Mo2ReAl2Si4 (space group C222) by PBEsol -> net magnetic moment μ 0.00 μB per atom
monoclinic InSb2S4I (space group C2/m) by r²SCAN+rVV10 -> net magnetic moment μ 0.00 μB per atom
orthorhombic SnInTlTe4 (space group I222) by r²SCAN+rVV10 -> net magnetic moment μ 0.00 μB per atom
tetragonal BaCsI3 (space group P4/nmm) by r²SCAN+rVV10 -> net magnetic moment μ 0.00 μB per atom
LiAl(SO4)2 (space group P-4) by r2SCAN -> net magnetic moment μ 0.00 μB per atom
orthorhombic Cs3H3S (space group Pmm2) by r²SCAN+rVV10 -> net magnetic moment μ 0.00 μB per atom
C11b Ni2Ta by r2SCAN -> net magnetic moment μ 0.00 μB per atom
rhombohedral TaCsCl6 (space group R-3) by r²SCAN+rVV10 -> net magnetic moment μ 0.00 μB per atom